Simulation summary

SiO2(101) (α-cristobalite, single SiOH: 4.9 nm⁻²), N atom (in C4H14N3Sn; bonded to 2 H and Sn; accepting an H bond from O) of the adsorbed product of the step O-Sn(NMe2)3* + NH3 → O-Sn(NH2)(NMe2)2* + HNMe2 (earlier: Sn(NMe2)4 binds at O-H and loses NMe2 as HNMe2), adsorbed at a surface density of 0.61 × 10¹⁴ per cm² / PBEsol ΔSCF on r2SCAN+rVV10 geometries (remark: not checked against measurements; the product may have lower forms) / N 1s core-level shift with respect to N bound to 3 H atoms in gaseous NH3: -0.78 eV
a-Si3N4 slab terminated by NH2 (4.3 nm⁻²) and NH (4.3 nm⁻²), reaction [C2H3O2]* + Hf(NO3)4 → NO3* + [C2H3O2]Hf(NO3)3 at a full inhibitor layer of acetic acid (bound by AcOH + NH2* → C2H3O2* + NH3; 4.3 per nm²), surface cell area 1.16 nm², p = 10 Pa / transition-state theory on ωB97M-V//r2SCAN+rVV10 (remark: not checked against measurements; from a constrained structure, not a true saddle; its edge-sharing tetrahedra may be unusually reactive; one patch of a glass that a learned potential made; the slab has a lower form; with estimated vibrations) / log10 of the net rate per site in s⁻¹ at 150 °C, ignoring competing reactions: -19.3 / log10 of the net rate per site in s⁻¹ at 250 °C, ignoring competing reactions: -16.3 / log10 of the net rate per site in s⁻¹ at 350 °C, ignoring competing reactions: -14.2
bond cleavage in adsorbed CH2CH yielding C2H2* + H* on the Mo/Si termination of tetragonal MoSi2(110) / r2SCAN+rVV10//rev-vdW-DF2 (remark: not checked against measurements) / reaction energy relative to isolated adsorbed species, without coadsorbate interactions: -0.46 eV
monoclinic HfO2 (P21/c), N on O's site next to a vacancy of O, charge 0, spin 1/2, on the O site with 4 Hf at a mean 2.20 Å and the O site with 3 Hf at a mean 2.08 Å, about C1 symmetry, nucleus: Hf with 5 O at 2.05 to 2.25 Å and 1 N at 2.08 Å, 3.44 Å from the atom with the most spin / DD-PBE0 on HSE06 geometries (remark: hardly checked against measurements for such a metal; the orbital term is left out, and may be large; the isotropic part lacks core polarization) / ¹⁷⁷Hf isotropic hyperfine parameter a_iso: 37.5 MHz / ¹⁷⁷Hf dipolar HFC A_dip (A∥ = A_iso + 2A_dip): 7.42 MHz
Y-doped rutile TiO2 with 1 Y replacing Ti and 1 interstitial H per 8 formula units, most stable configuration found, fully relaxed cell, P1 symmetry, parent rutile axes a ≤ b, monodomain response at 0 K and fixed strain / PBEsol (remark: the same calculation in r2SCAN+rVV10 missed its lab check; the cell is polar, so this may be a frozen ferroelectric's response; undoped rutile TiO2 comes out much too soft) / dielectric constant along c between fields of ±1 MV/cm: 76.7 / field-induced polarization at 1 MV/cm along c (stiffer field polarity): 6.49 μC cm⁻² / charged energy density at 1 MV/cm along c, in the less polarisable sense: 3.20 J/cm³ / induced dipole moment per unit volume at 1 MV/cm along +c or −c, whichever is dielectrically softer: 6.91 μC cm⁻² / energy stored per unit volume at 1 MV/cm with the field along c in the more easily polarised sense: 3.48 J/cm³
polar orthorhombic (Pca21) HfO2 with Y on 6.25% of the cation sites, Sc on 6.25% of the cation sites and compensating vacancies on 3.12% of the O sites, stress-free, one quasi-random Hf28Y2Sc2O62 cell, lowest unconstrained path found for polarization reversal in 32 formula units / r²SCAN (remark: not checked against measurements) / energy barrier to polarisation reversal, ΔE_b: 36.5 meV per formula unit
PdBi (P6_3/mmc, #194), r2SCAN-optimized geometry / LAK + Boltzmann transport with a constant mean free path (remark: the same calculation in r2SCAN missed its lab check) / 1/(e·abs(mean R_H)) at 295 K: 4.54 ×10²² cm⁻³ / Hall mobility μ_H at 295 K per nanometer of mean free path: 1.31 cm2/V·s
organosilicate glass (SiCOH) with one methyl group to each Si (modelled as Si22C22O33H66), reaction Si-O + NH3 → Si-NH2 + H-O of one molecule with one Si-O bond, at one 1.63 Å bond picked for a low transition state, with the attacked Si bonded to 3 O and 1 C, and the leaving O to 2 Si at an angle of 140° to the bond / rev-vdW-DF2 on r2SCAN+rVV10 geometries (remark: barely checked against measurements; the glass is a bond-switching model; other bonds change too; probably about 0.2 eV too low, to judge by coupled cluster on molecules) / barrier height from the molecule's lowest-energy configuration adjacent to the bond: 0.81 eV
amorphous In-Ga-Zn oxide (In:Ga:Zn = 2:1:1), O atom (bonded to 1 In, 1 Ga and 2 Zn; 3.26 Å from the defect) at an O vacancy (charge 0; the missing O was bonded to 2 In and 2 Zn; nearest metals Zn at 1.6 Å, In at 1.9 Å, In at 2.2 Å, Zn at 2.4 Å and In at 3.5 Å) / LAK on r2SCAN geometries (remark: such values missed their lab check; a learned potential made the glass) / ¹⁷O quadrupole coupling constant (C_Q): -1.35 MHz
am-InGaZnO4, O atom (bonded to 1 In, 1 Ga and 1 Zn; 3.41 Å from the defect) at interstitial H (charge -1; as H on metal; nearest metals Ga at 1.6 Å, Zn at 2.9 Å, Ga at 3.2 Å, In at 3.2 Å and Ga at 3.3 Å) / r²SCAN (remark: not checked against measurements; a learned potential made the glass; usually not the lowest form at this charge; without the cell's charged background, about 0.2 eV higher per unit of positive charge; with the core hole its sign may differ) / O 1s binding energy shift in the initial-state approximation, relative to the O mean in the pristine film: 0.17 eV / initial-state O 1s core-level shift (CLS) from the same atom's binding energy in the pristine structure: 0.10 eV
bare (0001)-oriented cobalt surface, O atom (in CO; bonded to C) of the adsorbed product of the step Ru(dmbd)(CO)3 → Ru(dmbd)(CO)2* + CO* (dmbd = 2,3-dimethylbutadiene), adsorbed at a surface density of 1.19 × 10¹⁴ per cm² / r2SCAN ΔSCF on r2SCAN+rVV10 geometries (remark: not checked against measurements; the product may have lower forms) / E_B(O 1s) + φ(adsorbate-free surface) − E_B(O 1s of gaseous Ru(dmbd)(CO)3, site bonded to C): -3.34 eV / initial-state part of the O 1s shift (relative to O bonded to C in gaseous Ru(dmbd)(CO)3, after adding the adsorbate-free surface's work function): -0.21 eV / final-state (screening) part of the O 1s shift (relative to O bonded to C in gaseous Ru(dmbd)(CO)3, after adding the adsorbate-free surface's work function): -3.13 eV
BN on the Si-terminated (10-12) surface of TaSi2 / optB88-vdW//rev-vdW-DF2 (remark: the same calculation in rev-vdW-DF2 missed its lab check) / reaction energy to form it from the gases BH3, NH3 and H2: -1.33 eV
a single Ir adatom on W(110) under 3% of biaxial tension / transition-state theory on PBEsol with r2SCAN+rVV10's prefactor (remark: not checked against measurements) / hopping rate per path in the easiest direction at 25 °C: 0.0010 s⁻¹ / hopping rate per path in the easiest direction at 100 °C: 0.97 s⁻¹ / hopping rate per path in the easiest direction at 250 °C: 2500 s⁻¹ / hopping rate per path in the easiest direction at 400 °C: 190000 s⁻¹
Si(001)-(2×1):H surface (termination intact outside the sites involved), band of the symmetric Sn-H stretch of SnH3 bonded to Ge (one mode per cell) at the reacting site after the step SnH4(g) → SnH3* + H* (at the two atoms of one dimer (bare Ge and bare Ge)), supercell cross-section 2.4 nm² / PBEsol (remark: not checked against measurements; the product may have lower forms; rough, from few k-points) / infrared intensity per cell, sum of the two in-plane polarizations: 95 km/mol
Cu (111), bare, reaction C5H9O2* + H2 → tBuCOOH + H* at a full inhibitor layer of pivalic acid (bound by tBuCOOH → C5H9O2* + ½ H2; 3.4 per nm²), simulation cell cross-section 1.48 nm² / RPBE//r2SCAN+rVV10 (remark: r2SCAN+rVV10 missed its lab check on layers' densities and losses) / activation energy E_a referenced to the adsorbed state: 0.66 eV / ΔE‡ relative to the separated reactants: 0.90 eV / ΔE_rxn (separated reactants → adsorbed products): 0.17 eV / overall energy change of reaction from isolated reactants to isolated products: -1.63 eV / ΔE_des (gaseous product): -1.80 eV
gaseous BMe2(NHMe), name: dimethyl(methylamino)borane / ωB97X-D3(BJ) / r(B-C) (center to ligand): 1.590 Å / r(B-N): 1.404 Å / θ_C-B-C: 121 deg / smallest carbon–boron–nitrogen angle: 119 deg / largest ∠C–B–N: 121 deg